compound	functional	remark	result
graphite–monolayer MoTe₂ interface	r2SCAN+rVV10	-	work of separation without relaxation 0.319 J m⁻²; sheet-to-surface distance 3.68 Å; contact work function 4.30 eV; vacuum level change (sheet-covered minus bare surface) 0.284 eV
MoSi2-type OsAl₂	r²SCAN	-	elastic shear modulus 157 GPa; Young's modulus 376 GPa
hexagonal Mg(0001) deposited on rhombohedral NaYS₂(10-14)	r2SCAN+rVV10	this method failed a lab check: work of separation	ideal work of separation (W_sep) 0.464 J m⁻²
hexagonal MoSe₂(0001) deposited on tetragonal Ba₂SnO₄(001)	r2SCAN+rVV10	-	ideal work of separation (W_sep) 0.416 J m⁻²; closest atomic contact across the interface 3.46 Å; interfacial dipole shift 0.656 eV